DFT results

PET-OMat-S (machine-learned potential) gives In₄Hg₃CdLa₄Mg₄ [P4̄3m, no. 215] a shear modulus (Hill average) of 18.12 GPa, a Young's modulus (Hill average) of 48.56 GPa, an elastic constant C11 of 70.48 GPa, an elastic constant C12 of 40.77 GPa, an elastic constant C44 of 20.69 GPa and a Poisson's ratio (Hill average) of 0.340.